Calculated properties

Calculations on the reactant complex of the gas-phase oxygen transfer Ru(cymene) + N2O → RuO(cymene) + N2 (triplet; cymene: p-cymene) with ωB97X-D3(BJ) yield a N-O distance (bond that the reaction breaks) of 1.34 Å, a N-O Mayer bond order (bond that the reaction breaks) of 1.09, a Ru-O distance (bond that the reaction forms) of 2.08 Å and a Ru-O Mayer bond order (bond that the reaction forms) of 0.49.